Computed values

NiB₂SiO₆ (R3̄, rhombohedral) | BLYP | net magnetization 0.20 μB per atom
FeCo₂Pt (P4/mmm, tetragonal) | PBEsol+SOC | DOS near EF (about ±0.2 eV) 1.051 states/eV per atom | maximum site-projected spin moment 2.706 Bohr magnetons | magnitude of the largest atomic orbital magnetic moment 0.075 Bohr magnetons
B₅PAs₃Sb (R3m, rhombohedral), +1% biaxial strain in the (0001) plane | r2SCAN+D3(BJ) | directionally averaged hole effective mass (harmonic mean) 0.271 m_e
hcp Ni (P6₃/mmc, hexagonal), +1.5% uniaxial strain along [0001] | LDA | calculated E_gap 0.00 eV [measured: unstrained Ni (phase not stated): band gap = 0 eV (a metal, no gap)]